wurtzite AlN with Hf on 6.25% of the cation sites and compensating vacancies on 2.08% of the cation sites, (0001) film at -2% biaxial strain, one quasi-random Al44Hf3N48 cell, lowest unconstrained path found for polarization reversal in 48 formula units by DFT (PBEsol) (remark: not checked against measurements) -> ferroelectric switching energy barrier 81.9 meV per formula unit